## amorphous phase of In-Ga-Zn-O with 1:1:2 cation stoichiometry, metal with a share of the trapped electrons at interstitial H (charge -1; with two electrons trapped on metals)
LAK ΔSCF on r²SCAN geometries results
remark: not checked against measurements; a learned potential made the glass; without the cell's charged background, about 0.2 eV higher per unit of positive charge; some sites may ionize in a larger cell; most sites include a lasting rearrangement of the glass; most sites are probably less stable than at charge +1
mean Zn 2p core-level binding-energy shift over 11 Zn sites (relative to the Zn mean in the defect-free film): -0.05 eV
min. ΔBE(Zn 2p) (11 Zn sites, vs. mean Zn BE of the defect-free film): -0.57 eV
Zn 2p core-level shift (CLS) from the mean Zn 2p BE of the defect-free film, maximum across the 11 sites that are Zn: 0.39 eV

## Ga-Zn-O in the amorphous phase (Ga:Zn at. ratio 1:1), Zn atom (neighbours O at 1.84, 1.86 and 2.05 Å; nearest metal Zn at 2.67 Å; 2.53 Å from the defect) at an O vacancy (charge +2; the missing O was bonded to 2 Ga and 1 Zn; nearest metals Ga at 2.0 Å, Ga at 2.1 Å, Zn at 2.5 Å, Ga at 3.3 Å and Ga at 3.4 Å)
r²SCAN ΔSCF results
remark: not checked against measurements; a learned potential made the glass; without the cell's charged background, about 0.2 eV higher per unit of positive charge
Zn 2p chemical shift in binding energy, referenced to the average of all Zn sites in the defect-free film: 0.99 eV

## amorphous In-Zn oxide (In:Zn = 2:1), Zn atom (neighbours O at 2.00, 2.01, 2.13 and 2.32 Å; H at 1.74 Å; nearest metal In at 3.11 Å; 1.74 Å from the defect) at an O vacancy with one H 3.3 Å away (charge -1; as H on metal; the missing O was bonded to 3 In and 1 Zn; the metals nearest to the vacant site are In at 1.8 Å, In at 1.9 Å, In at 2.0 Å, In at 3.4 Å and In at 3.5 Å)
HSE06 ΔSCF on r²SCAN geometries results
remark: not checked against measurements; a learned potential made the glass; metals trap two of the electrons, and in HSE06 such forms are almost never as stable as charge +1; without the cell's charged background, about 0.2 eV higher per unit of positive charge
Zn 2p chemical shift in binding energy, referenced to the average of all Zn sites in the defect-free film: 0.24 eV

## amorphous phase of In-Ga-Zn-O with 1:3:6 cation stoichiometry, Zn atom (with a share of the trapped electrons; neighbours O at 1.99, 2.05 and 2.05 Å; nearest metal Zn at 2.51 Å; 4.37 Å from the defect) at interstitial H (charge -1; as a hydroxyl; nearest metals Zn at 2.5 Å, Ga at 2.5 Å, Zn at 2.5 Å, Ga at 2.7 Å and Zn at 3.0 Å)
r²SCAN ΔSCF results
remark: not checked against measurements; a learned potential made the glass; metals trap two of the electrons, and in HSE06 such forms are almost never as stable as charge +1; includes a lasting rearrangement of the glass; without the cell's charged background, about 0.2 eV higher per unit of positive charge
Zn 2p chemical shift in binding energy, referenced to the average of all Zn sites in the defect-free film: -0.01 eV

## Ga-Zn-O in the amorphous phase (Ga:Zn at. ratio 1:2), Zn atom (with a share of the trapped electrons; neighbours O at 1.96, 2.01 and 2.16 Å; nearest metal Ga at 2.61 Å; 1.9 Å from the defect) at an O vacancy holding one H (charge -1; as H on metal; the missing O was bonded to 1 Ga and 3 Zn; nearest metals Ga at 1.7 Å, Zn at 1.9 Å, Zn at 2.1 Å, Zn at 2.3 Å and Ga at 3.5 Å)
HSE06 ΔSCF on r²SCAN geometries results
remark: not checked against measurements; a learned potential made the glass; metals trap two of the electrons, and in HSE06 such forms are almost never as stable as charge +1; without the cell's charged background, about 0.2 eV higher per unit of positive charge
Zn 2p chemical shift in binding energy, referenced to the average of all Zn sites in the defect-free film: -0.16 eV

## amorphous InGaZnO4 (cooled at 3 K/ps), Zn atom (neighbours O at 1.90, 1.94, 1.98 and 2.06 Å; nearest metal Ga at 2.74 Å; 2.34 Å from the defect) at interstitial H (charge +1; as a hydroxyl; nearest metals Zn at 2.3 Å, Zn at 2.4 Å, Zn at 2.5 Å, Ga at 2.6 Å and In at 2.9 Å)
HSE06 ΔSCF on r²SCAN geometries results
remark: not checked against measurements; a learned potential made the glass; includes a lasting rearrangement of the glass; without the cell's charged background, about 0.2 eV higher per unit of positive charge
Zn 2p chemical shift in binding energy, referenced to the average of all Zn sites in the defect-free film: 0.42 eV

## amorphous In-Ga-Zn oxide (In:Ga:Zn = 3:1:2), Zn atom (neighbours O at 1.91, 1.92, 2.00 and 2.03 Å; nearest metal Ga at 2.77 Å; 3.78 Å from the defect) at interstitial H (charge +1; as a hydroxyl; nearest metals Ga at 2.3 Å, In at 2.7 Å, In at 2.7 Å, In at 2.9 Å and In at 2.9 Å)
LAK ΔSCF on r²SCAN geometries results
remark: not checked against measurements; a learned potential made the glass; includes a lasting rearrangement of the glass; without the cell's charged background, about 0.2 eV higher per unit of positive charge
Zn 2p chemical shift in binding energy, referenced to the average of all Zn sites in the defect-free film: -0.02 eV